Computed values

A B substitutional on C (B_C) in 4H-silicon carbide (4H polytype, charge +1, spin 1, on the quasi-cubic site of C, about Cs symmetry, nucleus: Si with 4 C at 1.88 to 1.90 Å, 4.77 Å from the atom with the most spin, mean of 2 alike) was studied in PBEsol on HSE06 geometries (remark: the ground state is unsure; the isotropic part lacks core polarization), where its A_iso(²⁹Si) equals 2.78 MHz and its axial component b of the ²⁹Si hyperfine tensor (A∥ = a + 2b) equals -1.44 MHz.